According to r2SCAN, Al3Cu4Ru3 in #6 has a shortest center-to-vertex distance in the Cu coordination polyhedron of 2.451 Å and a maximum distance from Cu to its first-shell neighbors of 3.035 Å. At the PBE level, Zn4Cu in #12 shows a shortest center-to-vertex distance in the Cu coordination polyhedron of 2.576 Å and a maximum distance from Cu to its first-shell neighbors of 2.738 Å. According to PBE, Cu5In3O4 in #6 has a shortest center-to-vertex distance in the Cu coordination polyhedron of 1.804 Å and a maximum distance from Cu to its first-shell neighbors of 1.879 Å. At the PBE level, RuCo2Cu in Cm shows a shortest center-to-vertex distance in the Cu coordination polyhedron of 2.538 Å and a maximum distance from Cu to its first-shell neighbors of 2.645 Å. According to r2SCAN, Sn2Cu3Ni3 in #6 has a shortest center-to-vertex distance in the Cu coordination polyhedron of 2.527 Å and a maximum distance from Cu to its first-shell neighbors of 2.842 Å. According to r2SCAN, Al5CuPt2 in #6 has a shortest center-to-vertex distance in the Cu coordination polyhedron of 2.590 Å and a maximum distance from Cu to its first-shell neighbors of 3.019 Å. At the PBEsol level, InCu2AlO4 in #164 (biaxially strained by -2.4% in the (0001) plane) (remark: doubtful) shows a shortest center-to-vertex distance in the Cu coordination polyhedron of 1.849 Å. At the PBE level, Cu3Au7 in #5 shows a shortest center-to-vertex distance in the Cu coordination polyhedron of 2.689 Å and a maximum distance from Cu to its first-shell neighbors of 3.036 Å. At the PBEsol level, 2H-InCuO2 (biaxially strained by -3% in the (0001) plane) (remark: doubtful) shows a shortest center-to-vertex distance in the Cu coordination polyhedron of 1.842 Å and a maximum distance from Cu to its first-shell neighbors of 1.842 Å. According to PBE, CuCdO2 in #160 (ε_[0001] = +1%, uniaxial) (remark: doubtful) has a shortest center-to-vertex distance in the Cu coordination polyhedron of 1.976 Å and a mean transverse normal strain of -0.416 %. According to r2SCAN, Sn2InCuAg4 in #6 has a shortest center-to-vertex distance in the Cu coordination polyhedron of 2.691 Å and a maximum distance from Cu to its first-shell neighbors of 3.441 Å. According to PBE, ScCu3In2O6 in C2/m has a shortest center-to-vertex distance in the Cu coordination polyhedron of 1.844 Å and a maximum distance from Cu to its first-shell neighbors of 1.855 Å. According to PBEsol, CuAg2O3 in #15 has a shortest center-to-vertex distance in the Cu coordination polyhedron of 1.895 Å and a maximum distance from Cu to its first-shell neighbors of 1.914 Å. According to PBE, CuBaB2O5 in #5 has a shortest center-to-vertex distance in the Cu coordination polyhedron of 1.943 Å and a maximum distance from Cu to its first-shell neighbors of 1.971 Å. According to PBEsol, Cu2CdSnO4 in C2/m (+1% biaxial strain in the (001) plane) (remark: doubtful) has a shortest center-to-vertex distance in the Cu coordination polyhedron of 1.849 Å and a maximum distance from Cu to its first-shell neighbors of 1.862 Å. According to PBEsol, CuAgCo2 in #10 has a shortest center-to-vertex distance in the Cu coordination polyhedron of 2.547 Å and a maximum distance from Cu to its first-shell neighbors of 2.628 Å. According to PBEsol, Sn2Ni2CuAg3 in #6 has a shortest center-to-vertex distance in the Cu coordination polyhedron of 2.629 Å and a maximum distance from Cu to its first-shell neighbors of 3.018 Å.